Simulation summary

1. (CH3)3CNH2 on Me-amd-precovered Ru(0001) (3.1 Me-amd/nm²), 1.59 nm² cell, Me-amd: N,N'-dimethylacetamidinate: r2SCAN+rVV10//rev-vdW-DF2 (remark: the same calculation in rev-vdW-DF2 missed its lab check on clean surfaces) adsorption energy (negative if bound) -0.43 eV
2. the reaction ZrCp2Cl2* → ZrCp2Cl* + Cl* on Al-terminated D023-ZrAl3(110): rev-vdW-DF2 (remark: this method missed its lab check; the barrier may be too low, as DFT didn't follow the whole path) activation barrier from the adsorbed reactant 0.39 eV, energy of the transition state relative to the gas-phase reactant -0.59 eV
3. amorphous In-Ga-Zn oxide (In:Ga:Zn = 1:2:1), Zn atom (neighbours O at 1.93, 2.05 and 2.31 Å; H at 1.60 Å; nearest metal Ga at 2.83 Å; 1.6 Å from the defect) at interstitial H (charge -1; as H on metal; nearest metals Zn at 1.6 Å, Zn at 1.8 Å, Zn at 2.9 Å, In at 3.3 Å and Ga at 3.5 Å): r2SCAN ΔSCF (remark: not checked against measurements; a learned potential made the glass; usually not the lowest form at this charge; includes a lasting rearrangement of the glass; without the cell's charged background, about 0.2 eV higher per unit of positive charge) core-level Zn 2p binding-energy shift (relative to its element's mean in the defect-free film) 0.46 eV
4. Ba/Nb co-doped orthorhombic Pbcn Hf0.5Zr0.5O2 with 6.25% Ba and 12.5% Nb on the cation sites, cell and ions relaxed to zero stress, single Hf13Zr13Nb4Ba2O64 SQS cell: PBEsol (remark: not checked against measurements) calculated band gap (counting any defect levels) 3.13 eV
5. zircon-type ZrSiO4, V_O–H_i pair, charge +1, atom: Si with 1 H at 1.52 Å and 3 O at 1.61 Å, 1.5 Å from the defect: PBEsol ΔSCF on r2SCAN geometries (remark: such values missed their lab check; the H fills the vacancy; the frozen core may make Si's shifts 10 to 20% too large) core-level Si 2p binding-energy shift (relative to the perfect crystal) 0.38 eV
6. nickel at the Σ5 (310)[001] symmetric tilt grain boundary in fcc aluminum, A = 1.01 nm² per solute: RPBE (remark: only its sign in r2SCAN was checked against measurements; may depend on the cell's size) Rice-Wang change in the work of separation per solute atom (negative if embrittling) (solute at its most stable site on either fracture surface) 0.66 eV
7. h-BN [P63/mmc, hexagonal], C_B–V_B pair, at the measured lattice, charge -1, Cs symmetry, local vibrational mode: the only one, mainly a stretch of N-C: r²SCAN share of the mode's kinetic energy (on the defect's C) 0.49, share of the mode's kinetic energy (on an N 1.27 Å from the defect's C) 0.37, angle of the motion from the c axis (for the defect's C) 90 degrees
8. hydroxylated m-HfO2(-111), 2.3 terminal OH nm⁻² and 2.3 bridging OH nm⁻², ordered monolayer of the aminosilane C8H21NSi (O-H* + R-SiMe2(NMe2) → O-SiMe2R* + HNMe2, R = butyl), 2.29 molecules per square nanometre, with 1 in the computational cell: optB88-vdW on rev-vdW-DF2 geometries (remark: not checked against measurements) reaction energy per molecule (from the uncoated surface and the gas, negative if favourable) -1.42 eV
9. zincblende GaAs, N_As–S_As pair, charge +1, atom: Ga with 1 N at 2.03 Å, 2 As at 2.48 Å and 1 S at 2.62 Å, 2.0 Å from the defect: r²SCAN Bader charge of Ga (ground state) 0.95 e, change in the Bader charge of Ga (from the perfect crystal) 0.28 e
10. H atom at an interstitial site inside a suspended 1T-HfSe2 monolayer: HSE06 (remark: the same atoms are lower as another defect; a carrier spreads over the cell; such sites, shapes and spins missed their lab check) net spin moment (charge 0) 1 μB, distance from the H atom to its nearest neighbour, Hf (charge 0) 2.06 Å, Bader charge of the H atom (charge 0) -0.53 e
11. (100) surface of Si0.5Ge0.5 in the 2×1 reconstruction with one H at each end of every dimer, etch step (*Ge)2(*SiH)Ge• + HF(g) → (*Ge)2(*SiH)GeF + H(g) (the dangling bond taking F from HF), 1.22 nm² slab model: r2SCAN+rVV10 (remark: its k-points omit Γ, so the gap may be too wide; one random arrangement of the alloy) calculated gap of the thin slab with its surface states (before the step) 0.89 eV, calculated gap of the thin slab with its surface states (after the step, with any gaseous product gone) 1.65 eV
12. clean C54 TiSi2(001) surface, surface Ti atom (bonded to 7 Si, and to O of the adsorbate; 0.1 Å below the adsorbate-free surface's top heavy atom) beside reacted W(CO)6 (split into C6O5W (on Si and Ti) and O (on Si and Ti)), adsorbed at a surface density of 0.64 × 10¹⁴ per cm²: RPBE ΔSCF on r2SCAN+rVV10 geometries (remark: its lab check passed, but had no case like this; the thin slab distorts; the surface is metastable, as it has a lower form; its calibration, in a metal, may not carry over; other products may be lower) core-level Ti 2p3/2 binding energy (from the Fermi level, calibrated to one measured line) 453.84 eV
13. precursor complex for the gas-phase TaBr5 + GeH2 → Ta(GeH2Br)Br4 insertion, 2S+1 = 1: PBE0-D3(BJ)//ωB97X-D3(BJ) (remark: not checked against measurements) enthalpy at 298 K relative to the separated reactants -126.7 kJ/mol
14. bond scission in SiHCl3* yielding SiCl3* + H* on Si-terminated Mo3Si(110) after adsorption of an additional 8.9 Si atoms nm⁻², lateral cell area: 1.35 nm²: RPBE//rev-vdW-DF2 (remark: it binds differently on the clean surface; the clean surface's value is doubtful) energy of the transition state less that on the clean surface, both relative to the gas 0.83 eV
15. thermal ALD of Rh on Rh(100) from [RhCl(CO)2]2, then CH3OH, doses: 10 Pa for 2 s then 100 Pa for 10 s, with 5 s purges: a mean-field microkinetic model on optB88-vdW//rev-vdW-DF2 (worse than guessing on published processes) (remark: this model missed its lab check; the model has no sink for the precursor's carbon, so any that stays limits growth; no growth of Rh; that may be false, as this functional puts deposition too far uphill) net Rh growth per cycle (100 °C) 0.00 atoms/nm²
16. gas-phase reaction Sb(N(CH3)2)3 + CH3OH → Sb(N(CH3)2)2(CH3O) + HN(CH3)2: ωB97M-V//ωB97X-D3(BJ) (remark: this method missed its lab check on activation energies) activation enthalpy at 298 K (from separated reactants, singlet path) 12.5 kJ/mol
17. alpha-Al2O3 [R-3c], Sc on Al's site, charge +1, spin 1/2, about C1 symmetry, nucleus: Sc with 6 O at 1.98 to 2.12 Å, part of the defect, 4.29 Å from the atom with the most spin: HSE06 (remark: transition-metal guests' couplings missed their lab check) principal ⁴⁵Sc hyperfine value (smallest in size) 2.92 MHz, principal ⁴⁵Sc hyperfine value (middle in size) 2.98 MHz, principal ⁴⁵Sc hyperfine value (largest in size) 8.19 MHz, core-polarization part of the isotropic ⁴⁵Sc hyperfine coupling -0.17 MHz
18. normal Si-O bond near the interface of (001) monoclinic HfO2 on amorphous SiO2, 0.6 Å into the amorphous SiO2 from interface 1, total charge 0, reaction: Si-O + NH3 → Si-NH2 + H-O: RPBE + transition-state theory with a kT/h prefactor (remark: one path at one site in one model; the bonds that change differ from those named; more than one step, with one saddle converged; not checked against measurements) log10 of the zero-point-corrected forward rate per second (at 125 °C) -7.3, log10 of the zero-point-corrected forward rate per second (at 400 °C) 1.2, log10 of the zero-point-corrected reverse rate per second (at 125 °C) -4.1, log10 of the zero-point-corrected reverse rate per second (at 400 °C) 3.1
19. zincblende GaSb, Co_Ga, 1 × 10^20 defects per cm^3, each with charge -1 and 3 unpaired electrons, no phonon scattering by free carriers: r2SCAN + T-matrix and Boltzmann transport (remark: this method missed its lab check on dopants that give free carriers; the defect's scattering is probably a little low; leaves out scattering by the defect's spin or reorientation) lattice thermal conductivity at 300 K (with only the defect's force-constant change) 29.7 W/(m K)
20. CuInP2S6-type monolayer of CuBiP2Se6 in its polar form, polarization up, applied field D/ε0 normal to the layer, positive upward, frozen atoms: r2SCAN+rVV10 (remark: not checked against measurements) out-of-plane electronic polarizability per area over ε0 (slope of the potential step against the field) 5.61 Å
21. CC(C)O adsorbate on Ir(100): rev-vdW-DF2 net Bader charge on the adsorbate -0.63 e, work function change on adsorption (one adsorbate per 1.19 nm²) 0.42 eV, highest harmonic wavenumber of the adsorbate 1718 cm-1
22. amorphous Si3N4 with surface densities of 4.3 F per nm² and 4.3 NH per nm², C atom (in C2H3O2; bonded to 2 O and C) of reacted acetic acid (split into C2H3O2 (on Si) and H (on N)), adsorbed at a surface density of 0.86 × 10¹⁴ per cm²: r2SCAN+rVV10 (remark: one small patch, and a learned potential made the glass; the surface is metastable, as it has a lower form; other products may be lower) shortest bond length C-O 1.23 Å, longest bond length C-O 1.30 Å, bond length C-C 1.50 Å, height above the adsorbate-free surface's top heavy atom 0.9 Å
23. cubic Y2O3 [Ia-3], Al on Y's site next to interstitial H, charge +2, spin 1/2, on the Y site with 6 O at a mean 2.28 Å, about C1 symmetry, nucleus: H with 1 O at 0.98 Å and 2 Y at 2.74 Å, part of the defect, 3.6 Å from the atom with the most spin: HSE06 principal ¹H hyperfine value (smallest in size) -1.57 MHz, principal ¹H hyperfine value (middle in size) -2.17 MHz, principal ¹H hyperfine value (largest in size) 2.75 MHz
24. AlN (P63mc) with Si on 6.25% of the Al sites (3.0×10²¹ cm⁻³), periodic array of neutral dopants, at the undoped r2SCAN lattice, site symmetry 3m, no spin-orbit coupling: HSE06 on r2SCAN geometries (remark: not checked against measurements; another form is close in energy, and other methods may prefer it; its carriers are neither clearly free nor bound) shift of the valence band edge on doping (aligned at the host's cores) -0.066 eV, spectral weight kept by the valence band edge 95 %, share of the valence band edge on Si 0.8 %
25. N-doped 2H-MoTe2 (P63/mmc) with 1.56% of Te sites substituted (4.1×10²⁰ cm⁻³), bulk layered material, ordered neutral dopants, lattice constants fixed at pristine r2SCAN+rVV10 values, SOC neglected: r2SCAN on r2SCAN+rVV10 geometries (remark: not checked against measurements; its carriers are neither clearly free nor bound; the valence band edge is ill-defined) calculated mean energy of the minority-spin impurity band in the gap (above the valence band edge) 0.29 eV, calculated bottom of the minority-spin impurity band in the gap (above the valence band edge) 0.26 eV, calculated top of the minority-spin impurity band in the gap (above the valence band edge) 0.30 eV, filling of the minority-spin impurity band in the gap 6 %, share on N of the minority-spin impurity band in the gap 8 %, share on N's neighbors of the minority-spin impurity band in the gap 12 %
26. N at the Σ5 (310)[001] symmetric tilt grain boundary in bcc W, most stable interstitial site, one solute atom per 0.79 nm²: r²SCAN (remark: this method missed its lab check) segregation energy from an interstitial site in bulk W (negative if bound) -2.39 eV
27. gas-phase abstraction Ir(CH3NC(CH3)NCH3)(CO)2 + H → Ir(CH3NC(CH2)NCH3)(CO)2 + H2, Me-amd: N,N'-dimethylacetamidinate: PW6B95-D3(BJ)//ωB97X-D3(BJ) (remark: the same calculation in ωB97M-V missed its lab check on activation energies) activation enthalpy at 298 K (from separated reactants, doublet path) 22.1 kJ/mol
28. TiAl [P4/mmm, tetragonal], Cl trapped at a vacancy of Ti, Cl with 4 Ti and 4 Al neighbors, one Al leaving its site to form the antisite Al_Ti, incl. vacancy formation, μ_Cl from Cl2(g), μ_Ti from pure Ti: PBEsol on rescaled r2SCAN geometries (remark: not checked against measurements; run without spin, though r2SCAN would give the crystal moments) solution energy (without zero-point energy) 1.07 eV, solution energy (with zero-point energy from r2SCAN) 1.09 eV
29. In-Zn-O in the amorphous phase (In:Zn at. ratio 1:5), O atom (bonded to 4 Zn; 3.49 Å from the defect) at interstitial H (charge +1; as a hydroxyl; nearest metals Zn at 2.4 Å, Zn at 2.5 Å, Zn at 2.5 Å, Zn at 2.6 Å and Zn at 2.6 Å): r²SCAN (remark: not checked against measurements; a learned potential made the glass; includes a lasting rearrangement of the glass; without the cell's charged background, about 0.2 eV higher per unit of positive charge; with the core hole its sign may differ) initial-state O 1s binding-energy shift (relative to its element's mean in the defect-free film) -0.19 eV, initial-state O 1s binding-energy shift (relative to the same atom without the defect) 0.16 eV
30. Ar at the Σ5 (001) twist grain boundary in bcc Mo, one solute atom per 0.99 nm²: r²SCAN (remark: only its sign was checked against measurements) Rice-Wang change in the work of separation per solute atom (negative if embrittling) (solute at its most stable site on either fracture surface) -6.89 eV, change in the work of separation per area (solute at its most stable site on either fracture surface) -1.11 J/m²
31. reactant complex of the gas-phase protolysis Mo((CH3)3CN)2(N(CH3)2)2 + HCOOH → Mo((CH3)3CN)2(N(CH3)2)(HCOO) + HN(CH3)2, 2S+1 = 1: PW6B95-D3(BJ)//ωB97X-D3(BJ) (remark: not checked against measurements) enthalpy at 298 K relative to the separated reactants -39.5 kJ/mol
32. amorphous HfO2 on monolayer WS2, O atom (bonded to 4 Hf at 2.07 to 2.34 Å; 2.4 Å from the defect's centre; 6.1 Å into the amorphous HfO2 from the other interface) at an O vacancy (charge 0; 6.2 Å into the amorphous HfO2 from the interface) in a stack: HSE06 on HSE06+D3(BJ) geometries (remark: one small model of the interface) intrinsic-atomic-orbital (IAO) charge of O (ground state) -0.77 e